Simulation summary

ωB97M-V//ωB97X-D3(BJ) gives the dissociative (e,2e) reaction of gas-phase HCHO leading to neutral HCO and the H⁺ ion (remark: not checked against measurements) a reaction threshold energy from thermochemistry at 0 K of 17.16 eV.
CCSD(T)//ωB97X-D3(BJ) predicts that the electron-induced dipolar dissociation of gaseous MoO2(NH2)2 into O⁻ and MoO(NH2)2⁺ (remark: not checked against measurements; some of this molecule's thresholds have a large triples correction) has a reaction threshold energy from thermochemistry at 0 K of 12.35 eV.
r2SCAN-D4//ωB97X-D3(BJ) gives the gas-phase ion-pair formation e⁻ + MoCpCl(CO) → MoCl(CO)⁺ + Cp⁻ + e⁻ (remark: not checked against measurements) a reaction threshold energy from thermochemistry at 0 K of 10.16 eV.
CCSD(T)//ωB97X-D3(BJ) gives the dissociative (e,2e) reaction of gas-phase SbOCl3 leading to neutral SbCl3 and the O⁺ ion (remark: not checked against measurements) a reaction threshold energy from thermochemistry at 0 K of 15.96 eV.